DFT-r2SCAN run on C3 Hf1 Ti2 [No. 164], neutral vacant carbon site, C-rich finished: energy of formation = 0.9 eV
DFT-r2SCAN run on Pr2PtO4 [Cmce], neutral O vacancy, O-rich finished: energy of formation = 3.5 eV
DFT-r2SCAN run on Ir2 Mg1 O6 [No. 162], neutral vacant oxygen site, O-rich finished: energy of formation = 2.7 eV
DFT-r2SCAN run on Ca1 Ge1 Na1 Pt2 [No. 9], neutral vacant calcium site, Ca-rich finished: energy of formation = 3.4 eV
DFT-r2SCAN run on ScMoO4 [Pbcn], neutral O vacancy, O-rich finished: energy of formation = 5.2 eV
DFT-r2SCAN run on Ca2 Pd2 Sn1 [No. 15], neutral vacant tin site, Sn-rich finished: energy of formation = 2.5 eV
DFT-r2SCAN run on Nb1 Pt2 Zn1 [No. 123], neutral vacant niobium site, Nb-rich finished: energy of formation = 2.5 eV
DFT-r2SCAN run on Ag1 Ca2 Pt2 [No. 71], neutral vacant platinum site, Pt-rich finished: energy of formation = 2.1 eV
DFT-r2SCAN run on NaNdW2O8 [I-4], neutral W vacancy, W-rich finished: energy of formation = 12.6 eV
DFT-r2SCAN run on Nb5 O17 Sr5 [No. 58], neutral vacant oxygen site, O-rich finished: energy of formation = 5.7 eV
DFT-r2SCAN run on Pd6 Sc5 Y1 [No. 123], neutral vacant scandium site, Sc-rich finished: energy of formation = 2.1 eV
r2SCAN+rVV10 run on Be4 Cd1 Te5 [No. 82], neutral vacant tellurium site, Te-rich finished: energy of formation = 3.4 eV
DFT-r2SCAN run on IrAsSe [P213], neutral Se vacancy, Se-rich finished: energy of formation = 4.2 eV
DFT-r2SCAN run on anti-bixbyite Mg3N2, neutral vacant magnesium site, Mg-rich finished: energy of formation = 5.4 eV
r2SCAN+U run on Ba1 Li2 Mn1 O8 V2 [No. 147], neutral vacant vanadium site, V-rich finished: energy of formation = 10.1 eV
DFT-r2SCAN run on orthorhombic perovskite PbZrO3 [No. 55], neutral vacant oxygen site, O-rich finished: energy of formation = 5.2 eV
r2SCAN+rVV10 run on Mg1 Te2 Zn1 [No. 115], neutral vacant magnesium site, Mg-rich finished: energy of formation = 4.0 eV
DFT-r2SCAN run on Cs2 O9 V4 [No. 122], neutral vacant oxygen site, O-rich finished: energy of formation = 5.0 eV
DFT-r2SCAN run on As4 Cd1 In4 Se1 [No. 160], neutral vacant selenium site, Se-rich finished: energy of formation = 2.9 eV
r2SCAN+rVV10 run on Ag2 Cd1 Se4 Si1 [No. 121], neutral vacant selenium site, Se-rich finished: energy of formation = 2.1 eV
r2SCAN+rVV10 run on Mn1 P1 Se3 [No. 12], neutral vacant manganese site, Mn-rich finished: energy of formation = 2.9 eV
DFT-r2SCAN run on BaAg2SnS4 [I222], neutral S vacancy, S-rich finished: energy of formation = 1.7 eV
DFT-HSE06 run on Se4 Si1 Zn2 [No. 82], neutral vacant selenium site, Se-rich finished: energy of formation = 2.8 eV
DFT-r2SCAN run on LuAuAl [P-62m], neutral Al vacancy, Al-rich finished: energy of formation = 1.9 eV